Simulation summary

According to PBEsol, a (100)-oriented L10 ZnPt surface in P4/mmm has a surface energy σ of 1.95 J/m^2.
According to r2SCAN, Sc5Hf6N12 in C2/m has a shear modulus of 171 GPa and an elastic modulus of 413 GPa.
According to r2SCAN+rVV10, Y2PtTe2 in P-3m1 has a magnetization M of 0.00 Bohr magnetons per atom.
At the r2SCAN level, a (10-11)-oriented TaGaTe2 surface in P-6m2 shows a surface energy σ of 0.05 J/m^2.